DFT results

An iodine-on-selenium substitution (I(Se)) in paraguanajuatite (Bi2Se3) (Wyckoff 6c, CN = 3 (Bi), d_avg = 2.85 Å) was studied in HSE06, where its shortest I–Bi separation, defect charge +1 equals 3.18 Å and its I dopant offset from the lattice site at q = +1 equals 0.23 Å.